Simulation summary

monoclinic Ga2Al3PSb4 in C2 by HSE03 → calculated E_g 0.90 eV
tetragonal intermetallic Au3Cu2 in I4/mmm, (110) face, 8.0 Å thick film by HSE06 → calculated E_g 0.00 eV
intermetallic Co5Pt6Cu, (010) film, t_film ≈ 11 Å, surface ∥ parent {110}_tet by r2SCAN → work function 5.06 eV
tetragonal yttrium bismuth oxide Y2BiO2 in I4/mmm, yttrium-site hafnium (Hf_{Y}), 1-in-10 replacement by PBEsol (remark: doubtful) → substitutional energy 1.07 eV
hexagonal Cr4InGeC2 in P-6m2 by LDA → density of states within about 0.4 eV of the Fermi energy 0.992 states/eV per atom
triclinic B5P2AsBiSb in P1 by HSE06 → hole eff. mass (directional harmonic avg.) 0.345 m_e, modulus of rigidity (Hill average) 123.7 GPa, Hill-averaged Young's modulus 284.2 GPa, ΔH_mix relative to B5P2AsSb2 (P1) and B5P2AsBi2 (P1) 0.139 meV atom⁻¹, VRH Poisson's ratio 0.148, polycrystalline longitudinal elastic wave velocity v_l 7.092 km s⁻¹
monoclinic intermetallic Sr2Ag2Ga in C2/c, (100) face, 5.0 Å thick film by HSE06 → work function 2.43 eV
tetragonal intermetallic Ru2CuAl3 in P4/mmm, (101) face, 11.4 Å thick film by r2SCAN+SOC → work function 3.90 eV
CaScTiPt2 in I-4m2, Nb substituting for Sc, 1 in 5 by r2SCAN → density of states within about 0.4 eV of the Fermi energy 0.680 states/eV per atom
GaIn4P2Sb3 in Cm by PET-MAD-S 1.6 (machine-learned potential) → V/N 29.9 A^3/atom
tetragonal magnesium cadmium zinc oxide MgCdZn2O4 in I-4m2, (100) face, 6.6 Å thick film by r2SCAN+D3(BJ) → E_vac − E_CBM 3.56 eV
cubic intermetallic Ta3Cu in Pm-3n, tantalum-site zirconium (Zr_{Ta}), 1-in-24 replacement by PBEsol → density of states within about 0.4 eV of the Fermi energy 1.094 states/eV per atom